First-principles data

compound; symmetry; theory; result; measured
Al₄LaKSi₄; #164; r2SCAN; "volumetric mass density 2.86 g/cc; E_hull (compound itself excluded from the hull) -3 meV per atom; atomization energy per atom 4.06 eV per atom; electronic DOS g(E_F) 0.19 per eV per atom"; -
GaCu₂Se₂I; #119; r2SCAN+rVV10; "volumetric mass density 5.76 g/cc; E_hull (compound itself excluded from the hull) 22 meV per atom; atomization energy per atom 3.44 eV per atom"; -
NpBaLiN₃; #63; r2SCAN; "volumetric mass density 7.91 g/cc; atomization energy per atom 4.91 eV per atom"; -
Fe₃Na₅O₈; #96; r2SCAN+U; volumetric mass density 3.93 g/cc; -
Hg₂BaAs₂; #164; PBE; "volumetric mass density 7.98 g/cc; E_hull (compound itself excluded from the hull) 35 meV per atom; atomization energy per atom 2.09 eV per atom; electronic DOS g(E_F) 0.104 per eV per atom"; -
VCdNaO₄; #63; r2SCAN; "volumetric mass density 4.44 g/cc; E_hull (compound itself excluded from the hull) -35 meV per atom; atomization energy per atom 4.80 eV per atom"; -
cobalt antimonate; #162; r2SCAN+U; "volumetric mass density 6.32 g/cc; E_hull (compound itself excluded from the hull) 82 meV per atom"; -
Pd₃O₉P₂; #12; r2SCAN; "volumetric mass density 3.97 g/cc; atomization energy per atom 4.49 eV per atom; electronic DOS g(E_F) 0.188 per eV per atom"; -
Ta₂FeSe₆; #63; r2SCAN+rVV10; "volumetric mass density 7.79 g/cc; E_hull (compound itself excluded from the hull) 21 meV per atom; atomization energy per atom 4.92 eV per atom"; -
As2O3; Pnn2; r2SCAN; "volumetric mass density 4.69 g/cc; E_hull (compound itself excluded from the hull) 181 meV per atom; atomization energy per atom 3.94 eV per atom"; "As2O3 (octahedral, Fd-3m): density = 3.85 g/cm³ (single crystal); As2O3 (phase not stated): cohesive energy = 4.16 eV per atom (heats of formation)"
PtZrSc; #70; PBE; "volumetric mass density 8.91 g/cc; E_hull (compound itself excluded from the hull) 68 meV per atom; atomization energy per atom 6.09 eV per atom; electronic DOS g(E_F) 1.10 per eV per atom"; -
HgLuKF₆; #44; r2SCAN; "volumetric mass density 6.71 g/cc; E_hull (compound itself excluded from the hull) 41 meV per atom; atomization energy per atom 4.33 eV per atom"; -
cubic STO; #221; r2SCAN+U; "volumetric mass density 5.09 g/cc; E_hull (compound itself excluded from the hull) -47 meV per atom"; density = 5.11 g/cm³ (theoretical full density)
SnFeBa₂O₆; #139; r2SCAN; "volumetric mass density 6.77 g/cc; E_hull (compound itself excluded from the hull) 64 meV per atom; atomization energy per atom 5.20 eV per atom"; -
AuEuSrAs; #216; PBE; "volumetric mass density 7.87 g/cc; E_hull (compound itself excluded from the hull) 60 meV per atom; atomization energy per atom 3.37 eV per atom; electronic DOS g(E_F) 0.12 per eV per atom"; -
LuHf2TaO8; C2; r2SCAN; "volumetric mass density 10.14 g/cc; E_hull (compound itself excluded from the hull) 55 meV per atom; atomization energy per atom 7.59 eV per atom"; -
ZnNi₂GeSi; #156; r2SCAN; "volumetric mass density 7.21 g/cc; atomization energy per atom 4.14 eV per atom; electronic DOS g(E_F) 0.224 per eV per atom"; -
cadmium thiogallate; #112; r2SCAN; "volumetric mass density 4.02 g/cc; atomization energy per atom 3.49 eV per atom"; CdGa2S4 (defect chalcopyrite, I-4): density = 4.03 g/cm³
Ir3H8; Pm-3m; r2SCAN; "volumetric mass density 12.58 g/cc; atomization energy per atom 3.45 eV per atom; electronic DOS g(E_F) 0.359 per eV per atom"; -
CaRb₃AsI₂; #160; r2SCAN; "volumetric mass density 3.34 g/cc; E_hull (compound itself excluded from the hull) 115 meV per atom; atomization energy per atom 2.71 eV per atom"; -
MnNa₃O₄; #31; PBE; "volumetric mass density 2.57 g/cc; E_hull (compound itself excluded from the hull) -98 meV per atom; atomization energy per atom 4.16 eV per atom"; -
IrNaAsO₆; #149; r2SCAN; "volumetric mass density 5.81 g/cc; E_hull (compound itself excluded from the hull) 56 meV per atom; atomization energy per atom 4.29 eV per atom"; -
BiSrO₂Br; #123; r2SCAN+rVV10; "volumetric mass density 6.58 g/cc; atomization energy per atom 4.43 eV per atom"; -
A15 V3As; Pm-3n; PBE; "volumetric mass density 7.15 g/cc; E_hull (compound itself excluded from the hull) -136 meV per atom; atomization energy per atom 5.23 eV per atom; electronic DOS g(E_F) 0.45 per eV per atom"; -
In2Ti3TeO12; C2; r2SCAN; "volumetric mass density 5.59 g/cc; E_hull (compound itself excluded from the hull) 30 meV per atom; atomization energy per atom 5.49 eV per atom"; -
NbVCo4Zn2; P4/mmm; r2SCAN; "volumetric mass density 8.60 g/cc; E_hull (compound itself excluded from the hull) 8 meV per atom; atomization energy per atom 4.28 eV per atom; electronic DOS g(E_F) 0.32 per eV per atom"; -
W₃N₅H₃; #160; HSE06; volumetric mass density 10.23 g/cc; -
Ir2SiS3; P21; r2SCAN+rVV10; "volumetric mass density 9.18 g/cc; E_hull (compound itself excluded from the hull) 0 meV per atom; atomization energy per atom 5.50 eV per atom"; -
ZnLaSb₂; #129; r2SCAN+rVV10; "volumetric mass density 7.12 g/cc; E_hull (compound itself excluded from the hull) 66 meV per atom; atomization energy per atom 3.64 eV per atom; electronic DOS g(E_F) 0.36 per eV per atom"; -
Ca₃Sr₂B₃N₆; #69; r2SCAN+rVV10; "volumetric mass density 3.34 g/cc; E_hull (compound itself excluded from the hull) 18 meV per atom; atomization energy per atom 5.47 eV per atom; electronic DOS g(E_F) 0.41 per eV per atom"; -
Ir₃OsY₂B₄; #5; PBE; "volumetric mass density 11.12 g/cc; atomization energy per atom 7.07 eV per atom; electronic DOS g(E_F) 0.44 per eV per atom"; -
WRe2OsN; P63mc; r2SCAN; "volumetric mass density 19.73 g/cc; atomization energy per atom 7.36 eV per atom; electronic DOS g(E_F) 0.424 per eV per atom"; -